Computed values

Q: What does DFT (r2SCAN) give for the 18 In atoms in amorphous mixed oxide of indium, gallium and zinc in the atomic proportions 1:2:1 (defect-free, quenched sample 8) (remark: not checked against measurements; a learned potential made the glass)?
A: The average initial-state chemical shift in In 1s binding energy for the 7 sites that are 5-fold coordinated by oxygen, referenced to the mean over all indium sites is 0.14 eV and the average initial-state chemical shift in In 1s binding energy for the 11 sites that are 6-fold coordinated by oxygen, referenced to the mean over all indium sites is -0.09 eV.